DFT results

We ran DFT (LDA) on Pd6Cu5Ge (space group Immm, #71) and found that its density of states within about 0.4 eV of the Fermi level is 0.290 states/eV per atom. We ran DFT-PBEsol on the (1 0 0) surface plane of LaSc2Rh9 (space group C2/m, #12) (4.2 Å film) and found that its density of states within about 0.2 eV of the Fermi level is 1.403 states/eV per atom.